Calculated properties

crystal & system & functional & remark & high-frequency dielectric constant along a & electronic dielectric constant ε∞ along b & cc component of the high-frequency dielectric tensor ε∞ \\
\hline
anatase-phase TiO₂ in which 1 Al and 1 Ta replace Ti atoms in a cell of 8 formula units & lowest arrangement found, stress-free, space group P-42m, the ideal anatase cell's axes a ≤ b & PBEsol on r2SCAN+rVV10 geometries & this method missed its lab check & 6.17 & 6.17 & 5.70 \\
Mg-doped rutile TiO₂ with 1 Mg replacing Ti and 1 O vacancy per 8 formula units & lowest arrangement found, (101) film clamped to the lattice of SnO2, space group P1, the ideal rutile cell's axes & PBEsol & the same calculation in PBEsol on the r2SCAN+rVV10 structure missed its lab check; for one orientation of the dopants & 5.55 & 5.47 & 6.54 \\
rutile TiO2 with 1 Ge for Ti in 8 formula units & (101) film clamped to the lattice of RuO2, space group P-1, the ideal rutile cell's axes & LDA & the same calculation in PBEsol on the r2SCAN+rVV10 structure missed its lab check & 7.11 & 6.91 & 8.21 \\
perovskite SrTiO3 & (001) film at -1% biaxial strain, space group I4cm, pseudocubic axes a ≤ b & PBEsol & the same calculation in PBEsol on the r2SCAN+rVV10 structure missed its lab check & 6.27 & 6.27 & 6.00 \\